DFT results

| Formula | Symmetry | Case | Theory | Remark | Result |
|---|---|---|---|---|---|
| V2Pd | P4/nmm | at 2 GPa | r²SCAN | - | density of states within about 0.2 eV of the Fermi level 0.860 states/eV per atom |
| ordered Hg₀.₆Cd₀.₄Se | R3m | - | optPBE-vdW | - | theoretical band gap 0.00 eV |
| SrCaMg3Ga | R3m | - | HSE06 | - | volume 27.6 Å³/atom |
| MnAu3S4 | I-42m | - | PBEsol | - | theoretical band gap 0.00 eV |
| lead zinc sulfide (Pb₂ZnS₃) | Cmcm | - | LDA | - | formation energy -0.56 eV/atom |
| barium magnesium zirconium selenide (BaMgZrSe₄) | P4/nbm | biaxial ε_∥ = +1.6%, (001) plane | PBEsol | - | volume 31.8 Å³/atom |
| InGa5Sb4As2 | P1 | - | HSE06 | - | volume 27.7 Å³/atom |
| BaGeAs₂O₈ | C2/m | -3% biaxial (001) strain at constant perpendicular cell length | r²SCAN | without LO-TO splitting | highest zone-center phonon frequency 960 cm-1 |
| Ga₃Al₂N₄Sb | R3m | - | r²SCAN | - | volume 14.2 Å³/atom |
| Cd4SSe3 | Pmn21 | at 4.5 GPa | Stillinger-Weber (force field) | without LO-TO splitting | highest zone-center phonon frequency 370 cm-1 |
| ordered LaIn₀.₅Ga₁.₅Al₂ | Amm2 | - | r²SCAN | - | bulk modulus 73 GPa |
| Lu2IrNi3 | R-3m | - | PBEsol+SOC | - | density of states within about 0.2 eV of the Fermi level 0.934 states/eV per atom |
| LuLiSSe | R3̄m | - | r²SCAN | - | lowest optical phonon at the zone centre (negative if imaginary) 62.53 cm⁻¹; mean electronic relative permittivity 5.728; long-wavelength refractive index (mean over directions) 2.393; birefringence (extraordinary less ordinary index) -0.076 |
| AlP | P42/mnm | +1.5% uniaxial strain along [001] | r²SCAN | without LO-TO splitting | highest zone-center phonon frequency 461 cm-1 |
| nickel platinum silver oxide (NiPtAg₂O₄) | P2/m | +3% strain along the [010] axis, no transverse cell relaxation | BEEF-vdW | - | energy relative to the unstrained cell 7.613 meV/atom; uniaxial stress, positive in tension 6.145 GPa |
| YAu₅ intermetallic | F4̄3m | - | HSE06 | - | bulk modulus 126 GPa |